Simulation summary

DFT (PBE) gives the neutral point defect V(In) (next to 2 In and 6 Ta) in Ta6In5 (P6_3/mmc, no. 194) (44-atom simulation cell) a mean outward displacement of first-shell atoms from the defect site of -0.044 Å and a greatest distance moved by any host atom of 0.164 Å.

DFT (PBE) gives the neutral point defect Sn(Hf) in HfSnO4 (Cmmm, no. 65) (24-atom simulation cell) a mean outward displacement of first-shell atoms from the defect site of 0.001 Å and a greatest distance moved by any host atom of 0.012 Å.

DFT (PBEsol) gives the neutral point defect Ge(Si) (site 5 of 8) in GeSi8C3 (P3m1, no. 156) (36-atom simulation cell) a mean outward displacement of first-shell atoms from the defect site of 0.104 Å and a greatest distance moved by any host atom of 0.105 Å.

DFT (PBEsol) predicts that a neutral Mo vacancy in A15 Mo3Al (Pm-3n) (32-atom cell) has a mean outward displacement of first-shell atoms from the defect site of -0.009 Å and a greatest distance moved by any host atom of 0.076 Å.

DFT (PBEsol) gives a neutral Te vacancy in Sc6GaTe2 (P-62m) (27-atom cell) a mean outward displacement of first-shell atoms from the defect site of -0.019 Å and a greatest distance moved by any host atom of 0.195 Å.

DFT (PBEsol) gives the neutral point defect V(Si) (site 1 of 3) in Sn2CSi5 (Cmm2, no. 35) (32-atom simulation cell) a mean outward displacement of first-shell atoms from the defect site of -0.312 Å and a greatest distance moved by any host atom of 0.555 Å.

DFT (PBEsol) gives the neutral point defect V(Pd) in Co2Pd (Immm, no. 71) (27-atom simulation cell) a mean outward displacement of first-shell atoms from the defect site of -0.065 Å and a greatest distance moved by any host atom of 0.259 Å.

DFT (LDA) predicts that the neutral point defect V(In) in InAlS3 (P6_3/mmc, no. 194) (30-atom simulation cell) has a mean outward displacement of first-shell atoms from the defect site of -0.025 Å and a greatest distance moved by any host atom of 0.214 Å.

r2SCAN+D3(BJ) gives a neutral Cl vacancy in CdCl2 (R-3m) (48-atom cell) a mean outward displacement of first-shell atoms from the defect site of -0.157 Å and a greatest distance moved by any host atom of 0.168 Å.

DFT (PBEsol) gives the neutral point defect V(Al) (site 1 of 2) in Al2B3N5 (R3m, no. 160) (40-atom simulation cell) a mean outward displacement of first-shell atoms from the defect site of 0.054 Å and a greatest distance moved by any host atom of 0.137 Å.

PBE+D3(BJ) gives the neutral point defect S(Mo) in ordered W0.5Mo0.5S1.5Se0.5 (P3m1, no. 156) (24-atom simulation cell) a mean outward displacement of first-shell atoms from the defect site of 0.094 Å and a greatest distance moved by any host atom of 0.131 Å.

DFT (PBEsol) predicts that the neutral point defect V(Mn) in MnCo4Ni3 (P-4m2, no. 115) (32-atom simulation cell) has a mean outward displacement of first-shell atoms from the defect site of -0.048 Å and a greatest distance moved by any host atom of 0.088 Å.